First-principles data

[PBEsol] Cd2 Rh1 Y1 Zn2 (Imm2): highest zone-centre vibration of the computed cell = 289.5 cm⁻¹
[PET-OMAD-S (machine-learned potential)] Ca1 In2 N2 Zn1 (Imma): highest zone-centre vibration of the computed cell = 617.5 cm⁻¹
[PBEsol] NaCl-type CaSe: highest zone-centre vibration of the computed cell = 198.9 cm⁻¹
[SevenNet-l3i5 (machine-learned potential)] cubic perovskite KUO3: highest zone-centre vibration of the computed cell = 676.8 cm⁻¹
[SevenNet-0 (machine-learned potential)] O12 Pb4 Sn1 Ti2 Zr1 (Fmm2): highest zone-centre vibration of the computed cell = 789.4 cm⁻¹
[MACE-MPA-0 (machine-learned potential)] Bi2 In3 O4 Sc1 (Amm2): highest zone-centre vibration of the computed cell = 615.7 cm⁻¹
[SevenNet-0 (machine-learned potential)] Lu2 Mo1 N6 W1 (R3): highest zone-centre vibration of the computed cell = 728.1 cm⁻¹, energy of mixing from LuWN3 and LuMoN3 in the R3c structure = -3.783 meV/atom
[GFN1-xTB (tight binding)] Pb6 S1 Se1 Te4 (Cm): highest zone-centre vibration of the computed cell = 243.2 cm⁻¹, energy of mixing from Pb6STe5 and Pb6SSe5 in the C2/m structure = -1.000 meV/atom
[MACE-MPA-0 (machine-learned potential)] S1 Sb4 Se7 Si1 (R3m): highest zone-centre vibration of the computed cell = 378.6 cm⁻¹, energy of mixing from Sb4SiSe8 and Sb4SiS8 in the F-43m structure = -4.860 meV/atom
[PET-OMat-S (machine-learned potential)] As4 Ca1 In2 Sr2 (C2/m): highest zone-centre vibration of the computed cell = 213.2 cm⁻¹, energy of mixing from Sr3In2As4 and Ca3In2As4 in the C2/m structure = -4.629 meV/atom
[MACE-MPA-0 (machine-learned potential)] Cl3 Cr1 F3 La1 (Fmm2): highest zone-centre vibration of the computed cell = 503.4 cm⁻¹
[EAM (force field)] Al9 Ni1 Pt5 (R3): highest zone-centre vibration of the computed cell = 346.7 cm⁻¹, energy of mixing from Al3Ni2 and Al3Pt2 in the P-3m1 structure = -3.654 meV/atom
[MACE-MPA-0+D3(BJ) (machine-learned potential)] Ge1 O6 Si1 Sn2 (C2/m): highest zone-centre vibration of the computed cell = 694.5 cm⁻¹
[PET-OMAD-S (machine-learned potential)] Ir6SnGe2B6 (Fmmm): highest zone-centre vibration of the computed cell = 660.9 cm⁻¹
[MACE-MPA-0 (machine-learned potential)] V2Fe5Pt (C222): highest zone-centre vibration of the computed cell = 238.8 cm⁻¹
[MACE-MPA-0 (machine-learned potential)] Ir1 O8 Ru1 Sr4 (Cmmm): highest zone-centre vibration of the computed cell = 708.6 cm⁻¹
[PET-MAD-S 1.6 (machine-learned potential)] Cd5 S1 Se2 Te2 (Cm): highest zone-centre vibration of the computed cell = 203.6 cm⁻¹
[r2SCAN] Ac2 Br1 Cl1 O2 (P4mm): highest zone-centre vibration of the computed cell = 492.4 cm⁻¹, energy of mixing from AcOBr and AcOCl in the P4/nmm structure = 4.990 meV/atom
[MACE-MPA-0 (machine-learned potential)] Ag2 Cd1 Cu3 (Cmmm) (remark: doubtful: it relaxed to a cell whose proportions differ from the given one's by over 8%): highest zone-centre vibration of the computed cell = 180.3 cm⁻¹
[HISS] Cl1 I2 Li2 Tl1 (I-42m): highest zone-centre vibration of the computed cell = 404.4 cm⁻¹
[SevenNet-0 (machine-learned potential)] Zr4H3F (I-42m): highest zone-centre vibration of the computed cell = 1404 cm⁻¹
[SevenNet-0 (machine-learned potential)] Co2 Mo4 Nb5 Ti1 (I4mm): highest zone-centre vibration of the computed cell = 213.1 cm⁻¹, energy of mixing from Ti3Mo2Co and Nb3Mo2Co in the P4/mmm structure = -0.701 meV/atom
[MACE-MPA-0+D3(BJ) (machine-learned potential)] Bi1 O7 Sb1 Te2 (C2): highest zone-centre vibration of the computed cell = 668.4 cm⁻¹
[r2SCAN+D3(BJ)] C7NH3Se (P1): highest zone-centre vibration of the computed cell = 3205 cm⁻¹
[SevenNet-l3i5 (machine-learned potential)] Cu1 Fe2 Nb6 Ni1 (Fmm2): highest zone-centre vibration of the computed cell = 299.9 cm⁻¹, energy of mixing from Nb3FeCu and Nb3FeNi in the Fmmm structure = -4.673 meV/atom
[MACE-MPA-0 (machine-learned potential)] Hf6 Ni1 Pt1 Rh8 (I4/mmm): highest zone-centre vibration of the computed cell = 192.8 cm⁻¹, energy of mixing from Hf3Rh4Ni and Hf3Rh4Pt in the P4/mmm structure = -13.55 meV/atom
[PET-OMat-S (machine-learned potential)] Ag1 In7 (P-6m2): highest zone-centre vibration of the computed cell = 107.8 cm⁻¹
[SOGGA] Ca1 Mg1 O8 W2 (I-4): highest zone-centre vibration of the computed cell = 899.0 cm⁻¹
[HISS] Rb2SnBr2Cl4 (I4/mmm): highest zone-centre vibration of the computed cell = 310.8 cm⁻¹, energy of mixing from Rb2SnBr6 and Rb2SnCl6 in the Fm-3m structure = 4.203 meV/atom
[PET-MAD-S 1.6 (machine-learned potential)] Br2 Cl2 I2 Rb2 Te1 (C2/m): highest zone-centre vibration of the computed cell = 250.0 cm⁻¹, energy of mixing from Rb2TeBr4I2 and Rb2TeCl4I2 in the I4/m structure = -1.314 meV/atom
[MACE-MPA-0 (machine-learned potential)] Au1 Bi2 Cd7 Pd8 (C2): highest zone-centre vibration of the computed cell = 146.9 cm⁻¹, energy of mixing from Pd4Au4Bi and Pd4Cd4Bi in the I4/mmm structure = -15.34 meV/atom
[MACE-MPA-0 (machine-learned potential)] Cs4AlGa3H8 (Cm): highest zone-centre vibration of the computed cell = 1541 cm⁻¹, energy of mixing from CsAlH2 and CsGaH2 in the Cmcm structure = -0.854 meV/atom